At the a search for surface states (r2SCAN) level, ZnSO4 (P212121) shows a calculated total extent of surface states into the band gap of 0.54 eV, a calculated extension of filled surface states into the gap from the valence band edge of 0.40 eV and a calculated band gap narrowing due to unoccupied surface states of 0.14 eV. At the a search for surface states (r2SCAN) level, Al2Ge3O9 (P321) (face: (1 0 0), atoms: as cut) shows a calculated total extent of surface states into the band gap of 4.40 eV, a calculated extension of filled surface states into the gap from the valence band edge of 1.63 eV and a calculated band gap narrowing due to unoccupied surface states of 2.77 eV.